First-principles data

With ωB97M-V//r2SCAN+rVV10, we obtain for the reaction SiMe(NMe2)3 → SiC7H21N3(H)* (in which the surface's O-H bond parts, with what it took from the surface in brackets; SiMe(NMe2)3 = tris(dimethylamino)(methyl)silane) on amorphous SiO2 with 4.1 OH per nm² (1.45 nm² cell) (remark: r2SCAN+rVV10 missed its lab check on barriers; one patch of a glass that a learned potential made; the reference surface relaxed to a lower form; the slab has a lower form) an apparent barrier (transition state vs. separated reactants) of -0.92 eV.

Calculations on an In atom (with a share of the trapped electrons; neighbours O at 2.13, 2.15, 2.19, 2.22 and 2.46 Å; nearest metal Ga at 2.62 Å; 3.14 Å from the defect) at interstitial H (charge -1; as a hydroxyl; nearest metals Ga at 2.4 Å, Zn at 2.5 Å, In at 2.5 Å, Zn at 3.0 Å and In at 3.0 Å) in amorphous InGaZnO4 of low density (4.75 g/cm³) with r2SCAN (remark: not checked against measurements; a learned potential made the glass; it may ionize in a larger cell; metals trap two of the electrons, and in HSE06 such forms are almost never as stable as charge +1; without the cell's charged background, about 0.2 eV higher per unit of positive charge; with the core hole its sign may differ) yield an In 1s BE shift (initial state only) vs. mean In BE of the defect-free film of -0.33 eV and an In 1s binding energy shift without final-state effects, relative to the same atom in the absence of the defect of -0.45 eV.

Calculations on a C atom (in C11H13Hf; bonded to 3 H and Hf) of reacted HfCp2Me2 (split into C11H13Hf (on O) and CH3 (on Ru)) on 0.25 ML O(hcp)/Ru(0001)-(2×2) (surface coverage 0.99 nm⁻²) with r2SCAN+rVV10 (remark: other products may be lower) yield a minimum bond distance r_min(C–H) of 1.09 Å, a length of the longest carbon–hydrogen bond of 1.10 Å, a carbon–hafnium bond length of 2.27 Å and a height relative to the topmost heavy atom of the surface before adsorption of 2.0 Å.

With r2SCAN+rVV10, we obtain for the reaction O-H* + ZrCp(NMe2)3 → O-Zr(C5H5)(NMe2)2* + HNMe2 (first ligand exchange) on OH-covered a-HfO₂ with 6.7 OH nm⁻² (1.19 nm² supercell) (remark: not checked against measurements; one patch of a glass that a learned potential made) an adsorption energy before reaction (negative if bound) of -1.63 eV and a reaction energy from separated reactants to separated products, best site found of -2.00 eV.

Calculations on bis(acetylacetonato)dioxomolybdenum adsorbed on a full inhibitor layer of acetylacetone (enol) (bound by Hacac → C5H7O2* + ½ H2; 3.3 per nm²) on bare Mo(110) (1.54 nm² cell) with r2SCAN+rVV10 (remark: not checked against measurements) yield an energy change on adsorption of the intact molecule (negative if bound) of -0.89 eV.

Calculations on the reaction Cl* + H* → HCl(g) (recombinative desorption) at two neighbouring atoms of a step's edge (Si-Cl and Si-H) on otherwise H-covered Si(001)-2×1 with unrebonded SB steps (4.73 nm² cell) with rev-vdW-DF2//r2SCAN+rVV10 (remark: not checked against measurements; its electronic state is in doubt) yield a reaction energy with products at infinite separation of 3.07 eV.